## 4H-SiC in P6_3mc, hexagonal, oxygen–oxygen defect pair (O(C)–O(C)), 4H host, C1-symmetric defect of net charge +2
r2SCAN meta-GGA results
average distance to 3 neighbouring Si atoms from the defect O whose closest Si is nearer: 1.808 Å
average O–Si bond length (3 bonds) for the defect O atom farther from its nearest Si: 1.859 Å
net μ_spin: 0 Bohr magnetons

## surface reaction Ti(C2H5)Br3_ads + H_ads → TiBr3_ads + C2H6_ads on Al-terminated Al3Ti(110)
RPBE//rev-vdW-DF2 results
E_act vs. separately adsorbed reactants: 0.57 eV

## wurtzite InN in P63mc, Ce on In's site, with chemical potentials relative to the elements of -3.43 eV for Ce and 0 eV for In
r2SCAN with HSE06 band edges + a hydrogenic model with r2SCAN's band mass results
remark: an unsure finite-size correction; not checked against measurements
formation energy at the VBM for charge state 0: -0.14 eV

## gas-phase dissociative electron attachment e⁻ + Mo(NtBu)2(OH) → Mo(NtBu)(OH)⁻ + NtBu
r2SCAN-D4//ωB97X-D3(BJ) results
remark: not checked against measurements
thermodynamic threshold energy at 0 K: 3.87 eV

## Mn at a (10-12)[1-210] STGB in hcp Ru, substitutional (Ru replaced), solute loading 1.46 atoms per nm²
PBEsol + Landauer transport results
remark: the same calculation in r2SCAN missed its lab check on pure metals' clean boundaries; what a magnetic solute adds depends strongly on the functional; the functionals differ on the solute's moment; may not be converged
ΔRA relative to the clean boundary: -0.013 fΩ m²
areal resistance: 0.532 fΩ m²
mean electron reflectance: 48.0 %
Landauer G/A: 0.9022 ×10¹⁵ S/m²

## formation of the SnF2⁺/F⁻ ion pair in electron collisions with free SnF3 molecules
B2GP-PLYP-D3(BJ)//ωB97X-D3(BJ) results
remark: not checked against measurements
thermodynamic threshold energy at 0 K: 10.25 eV

## bare (111) surface of Cu2O, ordered monolayer of the carboxylic acid C7H5F9O2 (R-COOH → RCOO* + H*, R = 1H,1H,2H,2H-perfluorohexyl, H* on a surface anion), packing density 1.61 molecules/nm², 1 per supercell
optB88-vdW on rev-vdW-DF2 geometries results
remark: not checked against measurements; a non-stoichiometric surface may be more stable; includes a rearrangement of the surface
ΔE_rxn per molecule (vs uncoated surface + gas, negative if favourable): -2.45 eV

## H-terminated Si(111) (one H per surface Si atom), etch step (*Si)SiH2Cl → *SiCl + SiH2(g) (SiH2 leaving), periodic slab with a lateral area of 1.15 nm²
r2SCAN+rVV10 results
remark: the saddle covers only part of the step; the saddle may be that of another motion
zero-point correction to the activation barrier: -0.08 eV

## an intermediate of the gas-phase ligand exchange Al(CH3CH(CH3)O)(CH3)2 + BH3 → AlH(CH3)2 + BH2OCH(CH3)2, singlet, with both the old and the new bonds
PW6B95-D3(BJ)//ωB97X-D3(BJ) results
remark: not checked against measurements
enthalpy at 298 K with respect to the infinitely separated reactants: -160.4 kJ/mol

## reaction Ir(acac)3(g) + 9/2 CH3CH2OH(g) → Ir(s) + 21/2 CH3CHO(g) + 3/2 C2H4(g), acac: acetylacetonate
r2SCAN+rVV10//rev-vdW-DF2 results
remark: this method missed its lab check, putting depositions too far uphill
ΔE_el for the reaction: 6.46 eV
reaction free energy at 200 °C with each gas at 1 bar: -0.14 eV
reaction free energy at 300 °C with each gas at 1 bar: -1.32 eV
reaction free energy at 400 °C with each gas at 1 bar: -2.49 eV

## SiH2Cl2(ads) → SiHCl2(ads) + H(ads) on CoSi(100) with mixed Co/Si termination
RPBE//rev-vdW-DF2 results
remark: not checked against measurements
reaction energy at infinite separation of the adsorbed species: 0.02 eV

## gas-phase dissociation HfCp2(OMe)2 → HfCp2(OMe) + OCH3
PBE0-D3(BJ)//ωB97X-D3(BJ) results
remark: not checked against measurements
BDE at 0 K: 4.08 eV

## amorphous oxide with a metal composition of In:Ga:Zn = 3:1:2, O atom (bonded to 2 In and 1 Zn; 3.22 Å from the defect) at an O vacancy (charge 0; the missing O was bonded to 3 In; nearest metals In at 1.8 Å, In at 1.8 Å, In at 2.1 Å, Ga at 3.6 Å and Zn at 3.7 Å)
HSE06 on r2SCAN geometries results
remark: such values missed their lab check; a learned potential made the glass
C_Q (e²qQ/h) of ¹⁷O: 3.68 MHz

## reaction Ta((CH3)3CN)(N(CH3)2)(NH)* → Ta((CH3)3CN)(NH)* + N(CH3)2* on N-terminated ε-TaN(10-11)
harmonic transition-state theory on optB88-vdW//rev-vdW-DF2 results
remark: the same calculation in rev-vdW-DF2 missed its lab check on barriers; the saddle has no imaginary mode on a rigid slab; the barrier may be too low, as DFT didn't follow the whole path
log10 of the forward rate constant in s⁻¹ at 200 °C: 0.6
log10 of the forward rate constant in s⁻¹ at 300 °C: 2.5
log10 of the forward rate constant in s⁻¹ at 400 °C: 3.9
lg(k_rev/s⁻¹) at 300 °C, site-normalised, unit coverages: 5.2

## borosilicate glass with an atomic ratio B:Si = 4:15 (modeled as Si30B8O72), reaction B-O + HF → B-F + H-O of one molecule with one B-O bond, at one 1.36 Å bond picked as typical, with the attacked B bonded to 3 O, and the leaving O to 1 B and 1 Si at an angle of 145° to the bond, before the molecule comes
r2SCAN+rVV10 results
remark: the glass is a bond-switching model
Bader atomic charge Q of the attacked boron centre: 2.43 e
Bader charge q(O) of the leaving atom: -1.63 e

## the reaction COOH* → CO* + OH* on Al/Sc-terminated Al3Sc(111)
rev-vdW-DF2 results
remark: not checked against measurements
reaction energy at infinite separation of the adsorbed species: -1.10 eV

## a free-standing (100) film of 8 cation layers cut from θ (C2/m) Al2O3, indexed on a 11.8 × 2.9 × 5.6 Å cell, bare
r2SCAN+rVV10 results
remark: not checked against measurements
average metal–oxygen bond distance for surface O bonded to 3 cations: 1.87 Å
average Bader charge of surface O_3c: -1.66 e

## gaseous Hf(OiPr)4⁻, doublet, anion of: tetraisopropoxohafnium
ωB97X-D3(BJ) results
remark: the ion is at best metastable
smallest hafnium–oxygen internuclear separation (central atom to ligand): 2.013 Å
longest Hf–O distance from the central atom to a ligand: 2.037 Å
θ_min(O–Hf–O): 88 deg
largest ∠O–Hf–O: 177 deg

## zinc-blende ZnS, vacancy–hydrogen defect pair (V(S)–H(i)), lowest-energy structure taken separately for each charge
HSE06 hybrid DFT results
remark: not checked against measurements
algebraically smallest eigenvalue of P_ij, the elastic dipole tensor, in the -1 charge state with E_F at the valence-band edge (positive if the crystal expands): -7.5 eV
middle eigenvalue of the elastic dipole tensor, charge state -1, E_F at the valence band maximum (positive for lattice expansion): -7.3 eV
maximum principal elastic dipole, charge -1, E_F − E_VBM = 0 (positive for expansion): -0.7 eV

## Sc-doped wurtzite GaN with Sc on 37.5% of cation sites, fully relaxed, single Ga30Sc18N48 SQS
DFT-LDA results
unit-cell edge length a: 3.285 Å
unit-cell edge c: 5.139 Å

## layered hexagonal (held flat) AlN with Cr on 4.17% of the cation sites, stress-free, one quasi-random Al46Cr2N48 cell
r2SCAN+rVV10 results
mean q_B(Al): 2.53 e
mean q_B(Cr): 1.60 e
mean q_B(N): -2.49 e

## wet-etch step in which aqueous OH⁻ breaks the Si-O bond of SiH(OH)2-OSiH3 (a cluster representing HSQ), 3 additional explicit H₂O, etchant at 1 mol L⁻¹, associative reaction path
B3LYP-D4/C-PCM results
remark: this method missed its lab check
Gibbs free energy at 25 °C of the upper point relative to the lower point (points taken from the ωB97M-V barrier): 59.7 kJ/mol

## gaseous C2H3, name: vinyl radical
ωB97X-D3(BJ) results
distance between the C atoms: 1.303 Å
shortest C–H bond distance: 1.082 Å
maximum C–H bond length: 1.093 Å

## ionizing collision of an electron with a free Rh(O)H molecule producing RhH + O⁺ + 2e
B2GP-PLYP-D3(BJ)//ωB97X-D3(BJ) results
remark: not checked against measurements
thermodynamic threshold energy at 0 K: 17.63 eV

## m-ZrO2, copper at the zirconium position, charge +2, spin 3/2, about C1 symmetry, nucleus: Zr with 7 O at 2.04 to 2.36 Å, 2.36 Å from the atom with the most spin
PBEsol on HSE06 geometries results
remark: a lower, rearranged state exists; the ground state is unsure
local spin population from Voronoi analysis: -0.014 electrons

## glassy Al3O3N, reaction Al-O + H2O → Al-OH + H-O of one molecule with one Al-O bond, one representative 1.79 Å bond, attacked Al coordinated by 2 O and 2 N, leaving O by 3 Al at 89° and 131° to that bond
r2SCAN+rVV10 results
remark: barely checked against measurements; a learned potential made the glass; other bonds change too; probably about 0.2 eV too low, to judge by coupled cluster on molecules; the search is unsure in glasses with a metal; includes the molecule's move from another atom, where it may react more easily; the attacked bond doesn't fully break
activation energy relative to the molecule's lowest-energy state next to the bond: 0.63 eV

## α-quartz SiO2 in P3_221, trigonal, interstitial nitrogen, charge 0, C1 symmetry, local vibrational mode: the only one, mainly a stretch of O-N
PBEsol at r2SCAN's lattice results
remark: its lab check passed, but had no case like this; may lie within the host's longitudinal optical band
harm. freq.: 1282 cm^-1

## SiO2 film on the Si(110) substrate in model 2, Si atom (bonded to 2 O at 1.64 Å and 2 Si at 2.34 Å; 1.5 Å into the Si from the interface) in a stack
HSE06 ΔSCF results
remark: atoms' shifts narrowly missed their lab check; one small model of the interface; the frozen core made Si's shifts 12% too large in test molecules
Si 2p XPS peak shift towards higher binding energy from the average position inside the elemental silicon: 1.70 eV

## amorphous oxide with a metal composition of In:Ga:Zn = 4:1:1, Zn atom (bonded to 4 O at 1.96 to 2.08 Å), quenched, defect-free, sample ID 3
LAK on r2SCAN geometries results
remark: such values missed their lab check; a learned potential made the glass; the sign means little, as η is near 1
⁶⁷Zn quadrupole coupling constant (C_Q): 13.1 MHz

## H2SO4-promoted aqueous-phase hydrolysis of the Si-O linkage in the SiF3-OSiH3 cluster representing SiO2, reactants plus 3 explicit H2O, preformed etchant complex conc. 1 M, associative mechanism
ωB97M-V/SMD//B3LYP-D4 results
remark: this method missed its lab check; in ωB97M-V/SMD it lies below a neighboring minimum, so is no barrier from that side
relative Gibbs energy of TS2 (hydrogen transfer, 25 °C, separated reactants as zero): 33.3 kJ/mol

## Cu self-diffusion along the Σ7 (321)[-111] symmetric tilt grain boundary in fcc Cu
r2SCAN meta-GGA results
remark: this method missed its lab check
activation energy for diffusion along [-111] (including any defect formation energy): 0.90 eV
activation energy for diffusion along [1-45] (including any defect formation energy): 0.90 eV
minimum activation energy over directions, referenced to bulk diffusion: -1.06 eV

## GaSb, interstitial boron
DD-RSH-CAM results
remark: the guest may have taken a host atom's site
nearest-neighbour distance d_NN of B (neighbour: Sb), charge +1: 2.34 Å